| Compound | Space group | System | Functional | Remark | Result |
|---|---|---|---|---|---|
| beta-SiC | - | substitutional Li impurity at the C site (Li_C), charge state +1, 2 unpaired electrons, off-site Li resembling a vacancy-interstitial pair, free-carrier scattering neglected, defect concentration 1 × 10²⁰ cm⁻³ | r²SCAN + T-matrix and Boltzmann transport | this method missed its lab check on dopants that give free carriers; the defect's scattering is probably a little low; leaves out scattering by the defect's spin or reorientation; rough, as a distortion around the defect is nearly unstable | mean phonon-defect scattering rate (2 THz) 43 ns⁻¹; mean phonon-defect scattering rate (3 THz) 290 ns⁻¹; mean phonon-defect scattering rate (4 THz) 280 ns⁻¹; mean phonon-defect scattering rate (6 THz) 200 ns⁻¹; mean phonon-defect scattering rate (8 THz) 170 ns⁻¹; mean phonon-defect scattering rate (12 THz) 140 ns⁻¹ |
| W on Si's site near the interface of SiO2 on Si3N4 | - | 1.2 Å into the amorphous SiO2 from interface 2, at a site bonded to 1 N + 3 O | DFT-HSE06 | one site in one model | net spin moment (charge state -1) 1 μB; length of the W atom's shortest bond, to O (charge state -1) 1.716 Å; intrinsic atomic orbital (IAO) charge of the W atom (charge state -1) 1.50 e; largest Hirshfeld spin of one atom, on W (charge state -1) 0.80 μB |
| Al(CH3)3* → Al(CH3)2* + CH3* on PF3-precovered (2.9 nm⁻²) Al/Ir-terminated IrAl(110) | - | cell cross-section 1.02 nm^2 | RPBE//rev-vdW-DF2 | a bond is so stretched that an adsorbate may be little more than its pieces; no saddle, as the path falls straight to the products | energy of the proposed path's top above the separately adsorbed products 1.09 eV |
| (11-20) TaN surface | No. 189 | ε-phase structure, 15.6 Å slab, relaxed in the 1×1 cell, cut between atomic planes 1.58 Å apart, with N outermost on one side and Ta on the other, on the side cut with Ta outermost, for the Ta atom 0.78 Å below the outermost atom | DFT-r2SCAN | may depend on the slab's thickness; r2SCAN probably overstates the clean faces' magnetism; the clean faces are a reconstruction, which may need heat to form | outward displacement from the bulk site -0.22 Å; lateral displacement from the bulk site 0.15 Å; Bader charge 1.32 e; shortest Ta-N distance 2.138 Å |
| pristine TiN(100) | - | C atom (in C2H6N; bonded to 3 H and N; one of 2 alike) of the adsorbed product of the step Zr(NMe2)4 → Zr(NMe2)3* + NMe2*, coverage 0.86 × 10¹⁴ cm⁻² | RPBE ΔSCF on r²SCAN+rVV10 geometries | its lab check passed, but had no case like this; the program warned about the relaxation's electronic state; the product may have lower forms; the hole is probably overscreened in this small cell | core-level C 1s binding energy (from the Fermi level, calibrated to one measured line) 286.07 eV |
| amorphous indium-gallium oxide (2:1 In:Ga) | - | O atom (bonded to 3 In and 1 Ga; 2.75 Å from the defect) at an O vacancy holding two H (charge 0; as two H on metals; the missing O was bonded to 4 In; nearest metals In at 2.2 Å, In at 2.2 Å, In at 2.3 Å, In at 2.4 Å and Ga at 3.7 Å) | HSE06 on r²SCAN geometries | such values missed their lab check; a learned potential made the glass | quadrupole coupling C_Q of ¹⁷O -2.85 MHz |
| W5Si3 | No. 140 | W5Si3 structure, sheared on the (110) plane in the [1-11] direction, all other stresses zero | DFT-PBEsol | the same calculation in r2SCAN missed its lab check; the crystal gives way abruptly | ideal shear strength (first peak of the true stress) 18.6 GPa |
| β-Si3N4(0001) functionalized with NH2 at 6.0/nm² and NH at 6.0/nm² | - | loss peak (mostly the scissor of NH2 bonded to Si) in the infrared difference spectrum (after less before, reacting groups only, field normal to the surface, 20 cm-1 line width) of the step N-H* + Mo(NtBu)2(NMe2)2 → N-Mo(NtBu)2(NMe2)* + HNMe2, supercell cross-section 1.5 nm² | r²SCAN+rVV10 | such values missed their lab check in r2SCAN+rVV10; the product may have lower forms | harmonic wavenumber 1530 cm-1 |
| the third transition state in the aqueous cleavage of the Ti-O bond of Ti(OH)3-OSi(OH)3 (a cluster model of a silicate of Ti) by HF2⁻ | - | 3 further explicit waters, etchant at 1 mol/L, a path on which the metal first binds the new group; at this point: H transfer | B3LYP-D4/C-PCM | - | Ti-O distance (bond to the leaving group) 2.088 Å; magnitude of the imaginary frequency 641 cm-1 |
| C-type Y2O3 | - | substitutional Hf impurity at the Y site adjacent to a substitutional Zr impurity at the Y site (Hf_Y–Zr_Y), charge 0, on the Y site with 6 O at 2.25 to 2.33 Å, atom: Zr with 5 O at 2.09 to 2.36 Å, part of the defect | PBEsol ΔSCF on r²SCAN geometries | such values missed their lab check, which had only other elements | core-level Zr 3d binding-energy shift (relative to Zr on Y's site at charge +1) -1.63 eV |
| cubic InAs | No. 216 | substitutional Co impurity at the In site (Co_In), charge state -1, 3 unpaired electrons | DFT-PBEsol | its small supercell probably lowers the symmetry; the host's gap nearly or wholly closes in this functional | on-site force constant of Co (softest direction) 9.1 eV/Å²; on-site force constant of Co (intermediate direction) 9.1 eV/Å²; on-site force constant of Co (stiffest direction) 9.2 eV/Å² |
| Rh(100): cyclo[C(CH3)(O)CHCHCHCH]* → cyclo[C(CH3)(O)CHCCHCH]* + H* | - | - | RPBE//rev-vdW-DF2 | not checked against measurements | reaction energy (each species adsorbed separately) 0.58 eV |
| one Ta adatom on strained Cu(111) (ε_xx = ε_yy = +1.5%) | - | - | r²SCAN+rVV10 | not checked against measurements | hopping diffusion barrier in the easiest direction 0.032 eV |
| V_O–Cl complex near the a-HfO2/a-Al2O3 interface | - | 0.1 Å into the a-Al2O3 from interface 1 | DFT-HSE06 | one site in one model; the passivant doesn't stay bonded at the defect; its depth differs with its charge | net spin moment (charge state +3) 0.00 μB; length of the Cl atom's shortest bond, to O (charge state +3) 1.732 Å; intrinsic atomic orbital (IAO) charge of the Cl atom (charge state +3) 0.33 e |
| N at the coincidence interface of Cu(111) with N-terminated wurtzite AlN(000-1) | - | energetically preferred site, 0.72 nm² of interface per solute atom, 13:9 surface cells matched at 13.9°, mismatch strain of -2.2% and -2.2% taken up by AlN | DFT-r2SCAN | an idealized interface, with no sites tried inside the AlN | shortest N-Cu distance from the solute 1.90 Å; Bader charge of the N solute -1.18 e; Voronoi volume of the N solute 8.1 Å³ |
| gaseous Ru(OMe) | - | name: methoxoruthenium | G0W0@ωB97X-D3(BJ)//ωB97X-D3(BJ) | not checked against measurements | binding energy of occupied level 1 (counted from the highest, with levels of like energy grouped) 7.1 eV; binding energy of occupied level 2 (counted from the highest, with levels of like energy grouped) 7.4 eV; binding energy of occupied level 3 (counted from the highest, with levels of like energy grouped) 7.5 eV; binding energy of occupied level 4 (counted from the highest, with levels of like energy grouped) 8.1 eV; binding energy of occupied level 5 (counted from the highest, with levels of like energy grouped) 8.4 eV; binding energy of occupied level 6 (counted from the highest, with levels of like energy grouped) 9.0 eV |
| wurtzite CdS | - | substitutional Re impurity at the Cd site (Re_Cd) | r²SCAN+rVV10 with HSE06 band edges | - | zero phonon line (electron capture at charge +2) 1.25 eV; relaxation energy (electron capture at charge +2) 0.24 eV; mean phonon energy (electron capture at charge +2) 28 meV; lower bound on the Huang Rhys factor (electron capture at charge +2) 8.6; classical barrier to nonradiative capture (electron capture at charge +2) 1.06 eV; emission width at 300 K (electron capture at charge +2) 0.27 eV |
| glassy ZrSiO4 | - | one H2O molecule, lowest-energy interstitial site of one cell, centre 2.35 Å from the nearest pristine host atom, shortest contact with the host H···O 1.55 Å, static configuration | r²SCAN+rVV10 | a learned potential made the glass; for the intact gas, which may also react with the glass | Bader charge of the molecule -0.01 e; longest bond length in the molecule 1.001 Å; largest displacement of an atom of the glass 0.40 Å; strain energy of the glass 0.48 eV |
| amorphous indium-gallium oxide (1:1 In:Ga) | - | In atom (bonded to 6 O; to 5 O without the defect; 3.90 Å from the defect) at an O vacancy with one H 3.3 Å away (charge -1; as H on metal; the missing O was bonded to 1 In and 2 Ga; the metals nearest to the vacant site are In at 1.5 Å, Ga at 1.7 Å, Ga at 2.7 Å, Ga at 3.5 Å and In at 3.7 Å) | LAK on r²SCAN geometries | such values missed their lab check, which had only other elements; a learned potential made the glass; metals trap two of the electrons, and in HSE06 such forms are almost never as stable as charge +1 | quadrupole coupling C_Q of ¹¹⁵In 239 MHz |
| amorphous Ga-Zn oxide (Ga:Zn = 2:1) | - | O atom (of a hydroxyl; neighbours Ga at 1.90 Å (which has 3 O), Zn at 1.95 Å (4 O); H at 0.988 Å; 0.99 Å from the defect) at interstitial H (charge -1; as a hydroxyl; nearest metals Ga at 2.3 Å, Zn at 2.5 Å, Ga at 2.7 Å, Zn at 2.8 Å and Ga at 2.9 Å) | LAK ΔSCF on r²SCAN geometries | a learned potential made the glass; metals trap two of the electrons; without the cell's charged background, about 0.2 eV higher per unit of positive charge | core-level O 1s binding-energy shift (relative to its element's mean in the defect-free film) 0.60 eV |
| SiHCl3* dissociation to SiCl3* + H* on the Ni/Si termination of NiSi(111), EtCp-precovered at 1.9 nm⁻² | - | cell cross-section 1.54 nm^2 | optB88-vdW//rev-vdW-DF2 | the same calculation in rev-vdW-DF2 missed its lab check on clean surfaces' barriers; the saddle is mainly another motion than the bond's breaking | activation barrier from the adsorbed reactant 0.36 eV |
| bare Mo(110) | - | N atom (bonded to 2 C and Si) of intact adsorbed SiH2(NMe2)2, coverage 0.89 per nm² | PBEsol ΔSCF on r²SCAN+rVV10 geometries | its lab check passed, but had no case like this | core-level N 1s binding energy (from the Fermi level, calibrated to one measured line) 398.52 eV |
| CoSi | No. 198 | I in an interstitial position (I_i), preferred site: substitutional I_Si with a Si_Co antisite and an off-lattice Co, nearest neighbours of I: 6 Co, 7 Si, μ_I from I2(g) | r²SCAN+rVV10 on rescaled r²SCAN geometries | not checked against measurements; the small cell strains the interstitial, raising its energy | solution energy (without zero-point energy) 12.14 eV; solution energy (with zero-point energy from r2SCAN) 12.17 eV |
| amorphous indium gallium zinc oxide with an atomic ratio of In:Ga:Zn = 1:3:6 | - | O atom (neighbours Ga at 1.83 Å (which has 4 O), Ga at 1.89 Å (4 O), In at 2.25 Å (6 O)), melt-quench model no. 5, without defects, 1 eV smearing, energy calibration from the experimental ZnO peak position | LAK with a full core hole on r²SCAN geometries | such values missed their lab check; a learned potential made the glass | onset of the O K-edge absorption (where the cross-section reaches 0.25 Mb) 532.48 eV; centroid of the O K-edge absorption (over 528 to 548 eV) 538.50 eV; peak energy of the O K-edge absorption (1st of 2 peaks) 534.3 eV; peak energy of the O K-edge absorption (2nd of 2 peaks) 545.5 eV |
| BAs | No. 216 | stretched along [211], otherwise unconstrained | HSE06 on r²SCAN geometries | on a coarse k-mesh that may miss the band edges | band gap (at r2SCAN's highest stress) 0.88 eV |
| gaseous AlCl3(NMe3) | - | name: trichloro(trimethylamine)aluminium | CCSD(T)//ωB97X-D3(BJ) | not checked against measurements | vertical ionization energy 10.93 eV; adiabatic ionization energy (the cation is in loosely held pieces) 9.45 eV; adiabatic electron affinity (the anion is in loosely held pieces) 0.22 eV; anion vertical detachment energy (the anion is in loosely held pieces) 4.09 eV |
| interstitial O near the Al2O3/As-terminated In0.5Ga0.5As(001) interface | - | 0.4 Å into the In0.5Ga0.5As from interface 1, the upper As-terminated (001) face of In0.5Ga0.5As against Al2O3, bonded to 3 Al at charge 0, bonded to 3 Al at charge -2, Fermi level at the VBM of In0.5Ga0.5As, against O2 molecules | HISS | one site in one model; the defect moves or rebonds away from this site; its depth differs with its charge; not checked against measurements | formation energy (charge -1) -3.90 eV; formation energy (charge -2) -3.14 eV |
| initially bare tetragonal SrTiO3(001), TiO2-ended, after adsorbing 5.0 HBr per nm² | - | 1.21 nm² cell | r²SCAN+rVV10 | a rebuilt layer, which a real surface needn't reach | number of broken back bonds in the cell 7 |
| Ti5Si3 | P63/mcm | interstitial N, most stable site, N next to 6 Ti | DFT-r2SCAN | rough, from a coarse k-mesh | relaxation volume -1.8 Å³ |
| HfSiO4 | I41/amd | Sb on Hf's site, charge 0, spin 1/2, about D2d symmetry, nucleus: Hf with 8 O at 2.11 to 2.26 Å, 6.59 Å from the atom with the most spin, mean of 4 alike | r²SCAN on HSE06 geometries | this charge is never the stable one | net spin on the atom (in its Voronoi cell) 0.001 electrons |
| Co_i in amorphous Sc2O3 | - | 0 charge state, average over supercells | PBEsol on r²SCAN geometries | not checked against measurements; a learned potential made the glass; a lower path may be missing; an electronic state is unsure | barrier to migrate 10 Å from its lowest site 1.56 eV |
| alpha-cristobalite SiO2 (101) surface, single silanol coverage 4.9 /nm² | - | reaction O-Ge(OMe)3* + Sb(SiMe3)3 → O-Ge(OMe)2(Sb(SiMe3)2)* + SiMe3(OMe) (ligand swap with a co-reactant; following O-H* + Ge(OMe)4 → O-Ge(OMe)3* + MeOH; the grafted Ge is bonded to one O of the surface), periodic surface cell, 1.63 nm² | r²SCAN+rVV10 | - | zero-point correction to the activation barrier (from the adsorbed state) -0.02 eV; zero-point correction to the transition-state energy (relative to the separated reactants) -0.02 eV; zero-point correction to the adsorption energy before reaction 0.00 eV; zero-point correction to the reaction energy (from the separated reactants to the separated products) 0.01 eV |